## interstitial H in amorphous In-Ga-Zn oxide (In:Ga:Zn = 1:3:2), mean over sites
DD-PBE0 results
remark: a learned potential made the glass; not checked against measurements
position of the (+1/-1) defect level below the bottom of the conduction band (hydride centres only in the -1 state): -0.14 eV

## α-quartz germanium dioxide (P3<sub>1</sub>21, #152), H<sub>i</sub>
DD-RSH-CAM results
remark: the host's gap may be too wide; not checked against measurements
E<sub>CBM</sub> - E(+1/−1): 1.51 eV